Computed values

Task: estimate the r2SCAN meta-GGA result for Pt2CuGa [I4/mmm].
Answer: elastic constant (C11) 284 GPa, elastic constant (C12) 183 GPa, elastic constant (C13) 185 GPa, elastic constant (C33) 258 GPa, elastic constant (C44) 81.0 GPa and elastic constant (C66) 108 GPa

Q: What does r2SCAN meta-GGA give for Nb8Pd [I4/mmm, no. 139]?
A: The elastic constant (C11) is 262 GPa, the elastic constant (C12) is 154 GPa, the elastic constant (C13) is 140 GPa, the elastic constant (C33) is 261 GPa, the elastic constant (C44) is 44.2 GPa and the elastic constant (C66) is 50.1 GPa.